Calculations on a (110)-oriented surface of Ti₉Ni₂Ru₁₈B₈ (P4/mbm, #127) with r²SCAN yield a γ_surf of 2.64 J/m2. With r²SCAN+rVV10, we obtain for Cs₃InS₃ (C2/m, #12) a K0 of 18 GPa.